Formula, Functional, Remark, Result
single Cu adatom on Al(111) with Zn in a quarter of its top layer, transition-state theory on r2SCAN+rVV10, not checked against measurements; the added element's arrangement is assumed, "surface-diffusion hop rate per path, lowest-barrier direction, 25 °C 3.9e+09 s⁻¹; surface-diffusion hop rate per path, lowest-barrier direction, 100 °C 1.5e+10 s⁻¹; surface-diffusion hop rate per path, lowest-barrier direction, 250 °C 6.8e+10 s⁻¹"
"isolated Mn_ad on Rh(111) (biaxial tension, ε = 3%)", transition-state theory on RPBE with PBEsol's prefactor, not checked against measurements, "surface-diffusion hop rate per path, lowest-barrier direction, 25 °C 1.4e+10 s⁻¹; surface-diffusion hop rate per path, lowest-barrier direction, 100 °C 3.9e+10 s⁻¹"